DFT results

Formula & Space group & System & Theory & Remark & Result \\
\hline
antipolar orthorhombic ZrO$_2$ (Pbca) with 12.5 cat.% Al, 6.25 cat.% Si and charge-compensating oxygen vacancies (3.12% of O sites) & - & zero external stress, random alloy modelled by one Zr$_{26}$Al$_4$Si$_2$O$_{62}$ SQS & DFT (PBEsol) & not checked against measurements & smallest pseudocubic lattice constant 4.989 Å; intermediate pseudocubic lattice constant 5.040 Å; longest pseudocubic axis 5.137 Å \\
zinc telluride & F$\bar{4}$3m, #216 & In incorporated on the Zn sublattice (In$_{\mathrm{Zn}}$) & hybrid DFT (HSE06) & - & closest indium–tellurium distance, charge state +1 2.77 Å; In displacement from the ideal lattice site, charge state +1 0.04 Å; closest indium–tellurium distance, charge state -1 2.91 Å; In displacement from the ideal lattice site, charge state -1 1.88 Å \\
the aqueous cleavage of the Ge-Si bond of GeH(SiH3)2-SiH3 (a cluster model of SiGe) by F⁻ & - & 3 further explicit waters, etchant at 1 mol/L, direct path with no adduct & PBE0-D3(BJ)/SMD//B3LYP-D4 & this method missed its lab check; ωB97M-V's barriers for Ge and SiGe are far above those from measured etch rates & overall free-energy barrier ΔG‡ (25 °C, largest climb from the reactants or any earlier minimum) 181.0 kJ/mol; lg(k/s⁻¹) per bond from Eyring theory at 25 °C and c(etchant) = 1 mol/L -18.9 \\
Si3H8 adsorbed on Ru/Si-terminated CsCl-type RuSi(110) precovered with 1.2 dmbd per nm² & - & 1.7 nm² cell, dmbd: 2,3-dimethylbutadiene & r2SCAN+rVV10//rev-vdW-DF2 & the same calculation in rev-vdW-DF2 missed its lab check on clean surfaces; an adsorbate has partly split; it may split as it lands; the clean surface's cell may differ in width & shift in adsorption energy vs. the clean surface (positive if weaker) 0.19 eV \\
a 4-atom W cluster on Ti(0001) & - & lowest form found, unreacted with the surface & RPBE & the same calculation in r2SCAN+rVV10 missed its lab check; rests on an intact structure that is metastable against reacting with the surface; the slab's magnetism may be an artefact & adatom detachment energy (one atom, final state an isolated adatom) 1.30 eV \\
TiN(100) (clean surface) & - & MoOF4 adsorbed on a full inhibitor layer of acetylacetone (enol) (bound by Hacac → C5H7O2* + ½ H2; 3.4 per nm²), less one molecule per cell,, 1.78 nm² surface unit cell & r2SCAN+rVV10 & not checked against measurements; its electronic state is in doubt & molecular E$_{ads}$, negative for exothermic adsorption -3.64 eV \\
wurtzite zinc(II) oxide & P6$_3$mc, #186 & Mn incorporated on the Zn sublattice (Mn$_{\mathrm{Zn}}$), lowest-energy structure taken separately for each charge & DD-r2SCAN & not checked against measurements & P$_{min}$ (q = +1, E$_F$ at VBM), lowest principal value of the elastic dipole tensor P$_{ij}$ (P > 0 for expansion) -0.1 eV; elastic dipole tensor, middle principal component, q = +1, E$_F$ at VBM, positive if the defect expands the lattice 4.0 eV; largest eigenvalue of the defect force-dipole tensor at charge +1, with the Fermi level at the valence band edge (positive when the defect expands the lattice) 4.0 eV \\
ordered Ga$_{0.125}$Al$_{0.875}$N & Cm, #8 & P incorporated on the N sublattice (P$_{\mathrm{N}}$), ordered alloy, Wyckoff position 2a, neighbors: 3 Al + 1 Ga, mean distance 1.91 Å & hybrid DFT (HSE06) & - & closest phosphorus–nitrogen distance, charge state +6 1.71 Å; P displacement from the ideal lattice site, charge state +6 1.64 Å; closest phosphorus–aluminum distance, charge state +1 2.21 Å; P displacement from the ideal lattice site, charge state +1 0.00 Å; closest phosphorus–aluminum distance, charge state 0 2.18 Å; P displacement from the ideal lattice site, charge state 0 0.04 Å \\
surface reaction Al(CH$_3$CH(CH$_2$)CH$_3$)(acac)(ads) → Al(acac)(ads) + CH$_3$CH(CH$_2$)CH$_3$(ads) on the Al/Rh termination of RhAl(110) & - & acac: acetylacetonate & r2SCAN+rVV10//rev-vdW-DF2 & the same calculation in rev-vdW-DF2 missed its lab check & intrinsic activation energy of the surface step, from the adsorbed reactant 0.97 eV \\
the gas-phase dissociative ionization e⁻ + IrCp(C2Me2)(CO) → IrCp(C2Me2)⁺ + CO + 2 e⁻ & - & C2Me2: 2-butyne & B2GP-PLYP-D3(BJ)//ωB97X-D3(BJ) & not checked against measurements & 0 K thermochemical limit for the reaction 8.43 eV \\
adsorbed SiClF$_3$ on the Mo–Si-terminated t-MoSi$_2$(110) surface (t = tetragonal) & - & - & rev-vdW-DF2 & this method missed its lab check & adsorption energy (negative values indicate binding) -0.47 eV; formation energy referenced to gas-phase HF, SiH$_4$, HCl and H$_2$ -5.11 eV \\
bare Si(100) in the p(2×2) buckled-dimer reconstruction & - & surface Si atom (bonded to 3 Si, and to Si of the adsorbate; 0.2 Å below the adsorbate-free surface's top heavy atom) beside the adsorbed product of the step SiMe3(NMe2) → SiMe3* + NMe2*, adsorbate coverage of 0.85 per nm² & r2SCAN+rVV10 & the product may have lower forms & minimum bond distance r$_{min}$(Si–Si) 2.36 Å; longest Si-Si bond distance 2.44 Å; Si–Si bond length to the adsorbate 2.36 Å \\